Computed values

orthorhombic TaWTi₂Si₄ (#25) / PET-OMat-S (machine-learned potential) / VRH shear modulus G: 46.56 GPa / E_VRH: 127.3 GPa
Fe2Pt3PdNi2 (Pmm2) / PET-OMat-S (machine-learned potential) / VRH shear modulus G: 82.82 GPa / E_VRH: 207.4 GPa / νH: 0.252 / vL (polycrystal): 4.223 km s⁻¹ / transverse sound velocity vt of the polycrystalline aggregate: 2.431 km s⁻¹ / θD from elastic constants: 336.4 K